## triclinic Cu1 P15 (space group P-1, #2)
r²SCAN+rVV10 results
C45: 4.3 GPa
C46: -3.7 GPa
C56: 1.1 GPa